Computed values

Crystal & Symmetry & Theory & Remark & Longitudinal sound velocity v_l (polycrystalline) [km/s] & Shear sound speed (polycrystalline) [km/s] & θ_D from elastic constants [K] \\
\hline
Nb2CrMo3 & R-3m & HSE06 hybrid DFT & - & 5.996 & 2.589 & 345.2 \\
AlGa2B2P5 & Cm & DFT (PBEsol) & - & 7.621 & 4.545 & 590.1 \\
Sn2Ni & Fm-3m & DFT-LDA & - & 4.227 & 2.072 & 258.6 \\
InCo3Mn2 & Cmmm & DFT (PBEsol) & - & 5.924 & 3.188 & 460.4 \\
Tl2Mg6N & Fm-3m & PET-OMAD-S (machine-learned potential) & - & 3.847 & 2.059 & 255.7 \\
In2P2S2Te3Se3 & P1 & DFT (PBEsol) & - & 2.597 & 1.400 & 151.5 \\
WYBaKO6 & F-43m & PET-OMAD-S (machine-learned potential) & - & 6.210 & 3.494 & 476.2 \\
Pb3SnBa2O6 & P1 & DFT (PBEsol) & - & 2.848 & 1.528 & 184.3 \\
Ga3AlS2Te4 & P1 & DFT (PBEsol) & - & 3.206 & 1.912 & 207.3 \\
Ga3Fe2Mn & Cmmm & DFT (PBEsol) & - & 5.212 & 2.939 & 399.5 \\
SnSiGe5C & Cm & PET-OMAD-S (machine-learned potential) & - & 4.987 & 2.782 & 338.0 \\
CoMnHfGe & F-43m & DFT (PBEsol) & - & 5.386 & 2.887 & 407.8 \\
Cu7Ge & Fm-3m & GFN1-xTB (tight binding) & - & 3.546 & 1.369 & 190.6 \\
GaCoPdTi & F-43m & HSE12s & doubtful: the cell is unstable against strain in DFT & 5.568 & 2.969 & 408.7 \\
Zn3La3Si2Ge & R32 & HSE06 hybrid DFT & - & 5.183 & 3.223 & 372.5 \\
CdBe2Mg3Te6 & Cm & DFT (PBEsol) & - & 3.768 & 1.913 & 207.1 \\
Mg6Ca3SrBa2 & C2/m & DFT (PBEsol) & - & 3.801 & 2.155 & 220.6 \\
ordered Mo1.5W1.5Pt & C2 & HSE06 hybrid DFT & - & 5.162 & 2.539 & 340.5 \\
ZnNb & P2_1/m & DFT (PBEsol) & - & 5.202 & 2.564 & 343.1 \\
Zr3Hf3As3P2N & Cm & DFT (PBEsol) & - & 5.599 & 3.263 & 415.4 \\
ordered Ba5In0.5Ga0.5 & I4/mmm & DFT (PBEsol) & - & 2.180 & 1.309 & 117.1 \\
YCuSnSeS2 & Cc & DFT (PBEsol) & - & 3.809 & 2.244 & 267.5 \\
AgPdCa & Imma & DFT (PBEsol) & - & 4.359 & 2.253 & 278.7 \\
Au4Ag2Mg3Ca3 & Cm & DFT (PBEsol) & - & 3.002 & 1.666 & 198.8 \\